DFT results

DFT (PBEsol) run on CsMn2P2 (I4/mmm), (101) surface, 10.9 Å film finished: surface energy per unit area = 1.0 J/m2